First-principles data

According to PET-OMat-S (machine-learned potential), NaLi2LaP2 in P-3m1, No. 164 has a formation energy per atom of -0.94 eV/atom.